Simulation summary

When triclinic CsAlC2S3O3 (P1, No. 1) is calculated with SevenNet-0 (machine-learned potential), the ΔH_f is -1.1 eV per atom. When cubic Hf3ZrN (Pm-3m, No. 221) is calculated with BEEF-vdW, the ΔH_f is -0.7 eV per atom.